Computed values

[PET-OMat-S (machine-learned potential)] Sn₃Rh₄Y₂Mg₂Si (space group Cm): bulk modulus = 95 GPa